Simulation summary

an O vacancy with added Cl near the interface of amorphous HfO2 on amorphous In2O3, 2.0 Å into the amorphous HfO2 from interface 1
functional: HISS
remark: one site in one model; a metastable level in HSE06; the same calculation in HSE06 missed its lab check
(+2/+1) charge transition level above the a-In2O3 VBM: 1.42 eV